DFT results

With PBEsol, we obtain for transgranular (lattice) diffusion of Bi in fcc Ir (remark: the same calculation in r2SCAN missed its lab check) a Q = E_f + Em (E_f = 0 if no defect must form) of 3.83 eV.
With HSE06, we obtain for interstitial H (charge 0; as a hydroxyl; nearest metals Ga at 2.4 Å, Ga at 2.6 Å, In at 2.7 Å, In at 2.8 Å and Ga at 2.8 Å) in amorphous In-Ga mixed oxide with a molar In-to-Ga ratio of 1:1 (remark: not checked against measurements; a learned potential made the glass) an energy gained per defect on disproportionation into the two neighbouring charge states, positive if this form is never stable, hydride only at -1 of 0.30 eV.
Calculations on the band of the bend of OH bonded to two Al and Ru (mixed with the bend of OH bonded to two Al; the highest in wavenumber of 3 such; one mode per cell) at the reacting site after the step O-H* + Ru(EtCp)2 → O-Ru(EtCp)* + EtCpH on hydroxylated α-Al₂O₃(0001) (15.3 bridging OH/nm²) (cell area 1.4 nm²) with rev-vdW-DF2 (remark: not checked against measurements; the product may have lower forms) yield an IIR per cell (E ⊥ surface) of 12 km/mol.
Calculations on the transition state of the gas-phase reaction CoCp(CO)2 + SiF(OSiH3)3 → CoF(CO)2 + Si(OSiH3)3(cyclo[CHCHCHCHCH]) (triplet path, step 2 of 2; second reactant: a molecular model of a fluoride; surface modeled: silica) with ωB97X-D3(BJ) (remark: another of the model's groups binds in the highest saddle, which may lie too low) yield a distance between the Si and C atoms that become bonded in the reaction of 1.89 Å and a Si-C Mayer bond order (bond formed by the reaction) of 0.97.
Calculations on an O atom (of a hydroxyl; neighbours Ga at 1.86 Å (which has 4 O), Zn at 2.02 Å (4 O); H at 0.986 Å; 0.99 Å from the defect) at interstitial H (charge +1; as a hydroxyl; nearest metals Ga at 2.3 Å, Ga at 2.3 Å, Zn at 2.4 Å, Ga at 2.7 Å and Zn at 3.0 Å) in amorphous Ga-Zn oxide (Ga:Zn = 1:1) with r2SCAN (remark: such values missed their lab check; a learned potential made the glass; includes a lasting rearrangement of the glass; the sign means little, as η is near 1) yield a C_Q (e²qQ/h) of ¹⁷O of 6.04 MHz and an asymmetry parameter of the nuclear quadrupole interaction of 0.82.
With r2SCAN+rVV10, we obtain for the band of the bend of CH bonded to two C and Ru (mixed with the C-C stretch of CH2 bonded to two C; the 4th highest in wavenumber of 7 such; one mode per cell) at the reacting site after the step Ru(chd)(CO)3 → Ru(chd)(CO)2* + CO (chd = 1,3-cyclohexadiene) on (0001) surface of β-Si₃N₄ bearing 6.0 NH₂ and 6.0 NH per square nanometer (cell area 1.5 nm²) (remark: such values missed their lab check in r2SCAN+rVV10; the product may have lower forms) a harm. freq. of 1087 cm-1.
With r2SCAN, we obtain for a complex of Sr substituting for Zr and C substituting for O (Sr_Zr–C_O) in monoclinic zirconia in No. 14 (lowest-energy structure taken separately for each charge) (remark: not checked against measurements) a lowest eigenvalue of the elastic dipole tensor in charge state 0 (positive for lattice expansion) of 10.0 eV, a middle principal value of the elastic dipole tensor Pij at q = 0 (positive = expands the crystal) of 16.2 eV and a largest principal value of the elastic dipole tensor in charge state 0 (positive for lattice expansion) of 18.8 eV.
With RPBE//rev-vdW-DF2, we obtain for the reaction Si2Cl6* → SiCl2SiCl3* + Cl* on Ni/Si-terminated NiSi(111) precovered with 1.9 Me-amd per nm² (1.54 nm² cell, Me-amd: N,N'-dimethylacetamidinate) (remark: the search may have missed a lower arrangement of the layer; the reactant is unbound in this method, so this means little) an activation energy from the adsorbed reactant of 0.88 eV.
Calculations on a C atom (in C2H6Ga; bonded to 3 H and Ga; one of 2 alike) of the adsorbed product of the step O-H* + GaMe3 → O-GaMe2* + CH4 on hydroxylated rutile SnO2(110), with 4.7 terminal OH and 4.7 bridging OH per nm² (coverage 0.78 per nm²) with r2SCAN ΔSCF on r2SCAN+rVV10 geometries (remark: its lab check passed, but had no case like this; the product may have lower forms) yield a BE(C 1s) relative to E_vac of the surface prior to adsorption (single-line experimental calibration) of 288.62 eV.
Calculations on dissociation of adsorbed SiH₃CH₃ into SiH₂CH₃* and H* on Ni-terminated δ-Ni₂Si(100) (lattice parameters b < a < c) bearing 5.7 Cl atoms per nm² (surface cell area 1.05 nm²) with rev-vdW-DF2 (remark: not checked against measurements; the layer rearranges into a higher form than its reference, and a lower one may exist) yield a reaction energy at infinite separation of the adsorbed species of -0.15 eV.
Calculations on the H interstitial near the interfaces of a ZrO₂/SiO₂/Si(001) gate stack (1.4 Angstrom into the amorphous SiO₂ layer from interface 2, the first SiO₂–ZrO₂ interface, bonded to 1 O at charge +1, to 3 Zr at charge -1) with HSE06 (remark: one site in one model; its depth differs with its charge) yield a total spin moment in charge state -1 of 0.00 μ_B, a shortest bond length of the H atom, to Zr, charge state -1 of 1.961 Å and an intrinsic atomic orbital (IAO) partial charge of H in charge state -1 of -0.27 e.
With RPBE, we obtain for a single Ti adatom at a close-packed step on vicinal Ag(100) (remark: the same calculation in r2SCAN+rVV10 missed its lab check on metal adatoms; the adatom is metastable, as it's lower once it enters or rearranges the surface) an atomic adsorption energy at the ascending step edge, relative to the free atom (negative if bound) of -2.797 eV.